According to r²SCAN, Li2O in Fm-3m has a calculated bandgap energy of 5.8 eV. As measured, Li2O (Fm-3m) has a band gap of 8.0 eV (single crystal). At the HSE level, K3Ni4Ta3O17 in P3m1 shows a calculated bandgap energy of 1.6 eV. At the r²SCAN level, the strontium lanthanum copper nitride SrLaCuN2 in P4mm shows a calculated bandgap energy of 0.0 eV. According to r²SCAN, the scandium germanide Sc2Ge5 in R-3m has a calculated bandgap energy of 0.0 eV. According to r²SCAN, MgSn(AsO4)2 in C2/m has a calculated bandgap energy of 2.5 eV. According to r²SCAN, NiPd9Sn2 in P-3m1 has a calculated bandgap energy of 0.0 eV. According to HSE, o-lithium tetrahydridoborate has a calculated bandgap energy of 8.4 eV. At the HSE level, Bi2FeMoO7 in Cc shows a calculated bandgap energy of 1.4 eV. According to r²SCAN, the lead magnesium oxide PbMg2O4 in Imma has a calculated bandgap energy of 0.8 eV. At the r²SCAN+rVV10 level, the aluminum vanadium sulfide Al2V2S5 in R-3m shows a calculated bandgap energy of 0.5 eV. According to r²SCAN+rVV10, ErH2Cl in P6/mmm (no spin) (remark: 4f levels left out) has a calculated bandgap energy of 0.4 eV. At the HSE level, the sodium nickel aluminum oxide Na2NiAlO4 in Imma shows a calculated bandgap energy of 2.1 eV. At the HSE level, Al3O4(OH) in Cc shows a calculated bandgap energy of 6.0 eV. According to r²SCAN+rVV10, the copper tungsten selenide Cu3WSe5 in P-3 has a calculated bandgap energy of 0.0 eV. According to HSE, Sc3Zr5Si3P5S32Cl2 in P1 has a calculated bandgap energy of 2.7 eV. At the HSE level, the lead scandium osmium oxide Pb2ScOsO6 in R3 shows a calculated bandgap energy of 2.4 eV. At the r²SCAN+rVV10 level, the silver titanium sulfide Ag5TiS4 in P4/mmm shows a calculated bandgap energy of 0.0 eV. According to r²SCAN+rVV10, Ni3GaP3 in Amm2 has a calculated bandgap energy of 0.0 eV. At the r²SCAN level, the barium molybdenum arsenide Ba3Mo2As4 in Cmmm shows a calculated bandgap energy of 0.0 eV. According to r²SCAN+rVV10, YBe[BO3(OH)](OH) in P21/c has a calculated bandgap energy of 5.3 eV. At the r²SCAN+U level, the potassium iron oxide K2Fe3O4 in Ibam shows a calculated bandgap energy of 0.9 eV. At the r²SCAN level, the manganese aluminum germanide MnAl3Ge in P-1 shows a calculated bandgap energy of 0.0 eV. According to HSE, AgBiTeSe in F-43m has a calculated bandgap energy of 0.7 eV. According to HSE, the barium titanium rhenium oxide Ba5Ti2Re2O13 in Cmcm has a calculated bandgap energy of 1.2 eV.